Calculated properties

Ge3Si3N8 (space group R3, No. 146) / PET-OMAD-S (machine-learned potential) / elastic stiffness constant C44: 100.8 GPa / Hill-averaged Poisson ratio: 0.280 / empirically predicted hardness H_V: 17.38 GPa / polycrystalline longitudinal sound velocity: 8.940 km/s / transverse elastic wave velocity in the polycrystal: 4.944 km/s / elastic Debye temperature θ_D: 750.5 K
Cu2O (space group Pn-3m) / GGA-PBEsol / elastic stiffness constant C44: 4.70 GPa; vs experimental value: C44 12.1 GPa (pulse-echo)
CdCuO2 (space group P4/mmm, No. 123) / SevenNet-l3i5 (machine-learned potential) / elastic stiffness constant C44: 18.89 GPa / Hill-averaged Poisson ratio: 0.346 / polycrystalline longitudinal sound velocity: 5.120 km/s / transverse elastic wave velocity in the polycrystal: 2.486 km/s / elastic Debye temperature θ_D: 365.5 K
YGaAl2N4 (space group P-42m, No. 111) / SevenNet-0+D3(BJ) (machine-learned potential) / elastic stiffness constant C44: 72.14 GPa